the mixed FSi–SiH dimer structure (ε = +0.5%) was studied in Quantum ESPRESSO (PBE, equivalent core), where its Si 2p chemical shift for the left atom equals 1.07 eV and its Si 2p chemical shift for the right-hand atom equals 0.16 eV.